Simulation summary

At the r2SCAN+rVV10 level, NF3/hydroxylated wz-ZnO(0001) with a bridging OH coverage of 5.6 nm⁻² (coverage 0.92 per nm², reacted: split into NO (with O from the surface, on O) and 3 × F (on Zn), 3 F-N bonds opened) (remark: not checked against measurements; the slab has an unscreened polarization field; other products may be lower) shows a reactive adsorption energy relative to the gas-phase molecule (negative = exothermic) of -6.09 eV.

At the r2SCAN ΔSCF on r2SCAN+rVV10 geometries level, an N atom (in C6H18HfN3; bonded to 2 C and Hf) of reacted Hf(NMe2)4 (split into C6H18HfN3 (on O and Ti) and C2H6N (on Ti)) on bare rutile TiO2(110) (coverage 0.87 per nm²) (remark: not checked against measurements; other products may be lower) shows a core-level shift (CLS) of N 1s referenced to the N atom with 2 C and one Hf as nearest neighbors in an isolated Hf(NMe2)4 molecule of 0.84 eV, an initial-state (IS) shift of the N 1s core-electron binding energy from that of N attached to 2 C and Hf in gaseous Hf[N(CH₃)₂]₄ of 1.95 eV and a part of the N 1s core-level shift arising from screening of the core hole, referenced to N bonded to 2 C and Hf in tetrakis(dimethylamino)hafnium vapor of -1.11 eV.

According to r2SCAN ΔSCF on r2SCAN+rVV10 geometries, a surface O atom (bonded to Ge, and to Hf of the adsorbate; 0.1 Å above the adsorbate-free surface's top heavy atom) beside reacted HfCp(NMe2)3 (turned into C11H24HfN3 (with H from the slab, on O)) on Ge(100)-(2×1) slab with one OH at the same end of every dimer in a row and one H at the opposite end (adsorbed at an areal density of 0.78/nm²) (remark: its lab check passed, but had no case like this; other products may be lower) has an O 1s core-level binding energy (CLBE, from the surface's pre-adsorption vacuum level, aligned to one measured peak) of 534.50 eV.

According to LAK on r2SCAN geometries, an In atom (bonded to 6 O; 3.67 Å from the defect) at an O vacancy with one H 3.6 Å away (charge -1; as H on metal; the missing O was bonded to 3 In and 1 Ga; the metals nearest to the vacant site are Ga at 1.3 Å, In at 1.7 Å, In at 2.6 Å, In at 2.6 Å and In at 3.7 Å) in amorphous In-Ga oxide (In:Ga = 3:1) (remark: such values missed their lab check, which had only other elements; a learned potential made the glass; metals trap two of the electrons, and in HSE06 such forms are almost never as stable as charge +1; the sign means little, as η is near 1) has a C_Q(¹¹⁵In) of 151 MHz.

At the LAK on r2SCAN geometries level, F-43m BP with [Be_B] = 1.3×10²¹ cm⁻³ (3.12% of B sites) (periodically doped with neutral impurities, r2SCAN cell parameters from before doping, excluding SOC) (remark: not checked against measurements) shows an E_VBM − EF of the pure host at equal hole concentration with a homogeneous compensating background charge of 0.359 eV.

At the DFT (r2SCAN) level, the 13 non-hydroxyl O atoms (those within 4 Å of the defect) at interstitial H (charge +1; as a hydroxyl; nearest metals Zn at 2.5 Å, Ga at 2.5 Å, Zn at 2.6 Å, Zn at 2.9 Å and Zn at 3.1 Å) in amorphous Ga-Zn-O with Ga:Zn = 1:2 (remark: not checked against measurements; a learned potential made the glass; without the cell's charged background, about 0.2 eV higher per unit of positive charge) shows a mean O 1s ΔBE (initial state, same atoms, defective minus defect-free) of 0.16 eV.

According to r2SCAN on HSE06 geometries, a Zn interstitial defect in zinc-blende SiGe (an ordered alloy, charge +1, spin 1/2, about Td symmetry, nucleus: Ge with 4 Si at 2.40 Å, 4.81 Å from the atom with the most spin, mean of 4 alike) has a N↑ − N↓ in the atom's Voronoi cell of 0.000 electrons.

At the rev-vdW-DF2 level, the band of the antisymmetric C-H stretch of CH3 bonded to Si (2 modes per cell) at the reacting site before the step SiMe3* → SiMe2* + Me* (earlier: SiMe3(NMe2) dissociates at its bond to NMe2) on bare Ru(0001) surface (1.0 nm² per periodic cell) (remark: not checked against measurements) shows an IR intensity per cell with the field normal to the surface of 3.3 km/mol.

According to DFT (r2SCAN), diffusion of the pair of substitutional Mo and a vacancy on Ni sites in bulk MnP-type NiSi (remark: not checked against measurements) has a migration activation energy of 2.09 eV.

According to RPBE-D3//r2SCAN+rVV10, XeF2 adsorbed on fluorinated bixbyite Y2O3(111), with 3.1 bridging F per nm² (coverage 0.52 per nm², intact) (remark: not checked against measurements; at best metastable, as a reacted form is lower in r2SCAN+rVV10) has an E_ads (negative for stable adsorption) of -0.47 eV.

At the r2SCAN + T-matrix and Boltzmann transport level, Cl substituting for C in 4H-carborundum (polytype 4H, site C_h, q = -1, N_def = 1E20 cm^-3, T = 300 K, BTE-RTA, carrier scattering excluded) (remark: this method missed its lab check on dopants that give free carriers; the defect's scattering is probably a little low) shows a frequency below which phonons contribute 50% of κL of 2.6 THz and a phonon mean free path at 50% cumulative thermal conductivity of 1700 nm.

At the DFT (r2SCAN) level, Mg solute at the Σ = 27 (115)[1-10] symmetrical tilt boundary in face-centred cubic Cu (substitutional at Cu site, 1.0 solute atoms/nm²) (remark: may depend on the cell's size) shows a nearest-neighbor Mg-Cu distance (shortest) of 2.58 angstrom, a Bader partial charge on the Mg solute of 1.59 e and a Δδn (normal expansion, relative to clean GB) of 0.05 angstrom.